MgRh2Sn4 in R-3m | r2SCAN meta-GGA | intensity reflection coefficient at 450 nm 49 % | intensity reflection coefficient at 550 nm 45 % | intensity reflection coefficient at 633 nm 56 % | intensity reflection coefficient at 650 nm 58 %
CGeNbV in P-3m1 | r2SCAN meta-GGA | intensity reflection coefficient at 450 nm 46 % | intensity reflection coefficient at 550 nm 49 % | intensity reflection coefficient at 633 nm 53 % | intensity reflection coefficient at 650 nm 53 %
Zr4SnTe5 in C2/m | r2SCAN+rVV10 | intensity reflection coefficient at 450 nm 35 % | intensity reflection coefficient at 550 nm 40 % | intensity reflection coefficient at 633 nm 40 % | intensity reflection coefficient at 650 nm 40 %
SrMgPtGa2 in Imm2 | r2SCAN meta-GGA | intensity reflection coefficient at 450 nm 53 % | intensity reflection coefficient at 550 nm 66 % | intensity reflection coefficient at 633 nm 63 % | intensity reflection coefficient at 650 nm 63 %
InPd4Sc2Sn in R-3m | r2SCAN meta-GGA | intensity reflection coefficient at 450 nm 34 % | intensity reflection coefficient at 550 nm 35 % | intensity reflection coefficient at 633 nm 55 % | intensity reflection coefficient at 650 nm 59 %
Au4Ga4Rb in I4/m | r2SCAN meta-GGA | intensity reflection coefficient at 450 nm 63 % | intensity reflection coefficient at 550 nm 65 % | intensity reflection coefficient at 633 nm 59 % | intensity reflection coefficient at 650 nm 59 %
Mg2NiAl3 in P63/mmc | r2SCAN meta-GGA | intensity reflection coefficient at 450 nm 64 % | intensity reflection coefficient at 550 nm 69 % | intensity reflection coefficient at 633 nm 68 % | intensity reflection coefficient at 650 nm 68 %
AuInPdPt in Pmmm | r2SCAN meta-GGA | intensity reflection coefficient at 450 nm 54 % | intensity reflection coefficient at 550 nm 62 % | intensity reflection coefficient at 633 nm 64 % | intensity reflection coefficient at 650 nm 65 %
La3Pd8Sr in P3m1 | r2SCAN meta-GGA | intensity reflection coefficient at 450 nm 52 % | intensity reflection coefficient at 550 nm 53 % | intensity reflection coefficient at 633 nm 53 % | intensity reflection coefficient at 650 nm 54 %
CaAgAuIn in F-43m | r2SCAN meta-GGA | intensity reflection coefficient at 450 nm 76 % | intensity reflection coefficient at 550 nm 83 % | intensity reflection coefficient at 633 nm 85 % | intensity reflection coefficient at 650 nm 85 %
EuIn in P4/mmm | r2SCAN meta-GGA | intensity reflection coefficient at 450 nm 66 % | intensity reflection coefficient at 550 nm 58 % | intensity reflection coefficient at 633 nm 54 % | intensity reflection coefficient at 650 nm 53 %
MgPtZn in Imma | r2SCAN meta-GGA | intensity reflection coefficient at 450 nm 52 % | intensity reflection coefficient at 550 nm 61 % | intensity reflection coefficient at 633 nm 66 % | intensity reflection coefficient at 650 nm 66 %